Computed values

Q: What does r2SCAN+rVV10 give for boron in an interstitial position in alpha-GeTe (remark: this charge state isn't settled)?
A: The shortest B–Ge separation, defect charge +3 is 2.07 angstrom, the shortest B–Te separation, defect charge 0 is 2.12 angstrom, the shortest B–Ge separation, defect charge -2 is 2.11 angstrom and the shortest B–Ge separation, defect charge -3 is 2.08 angstrom.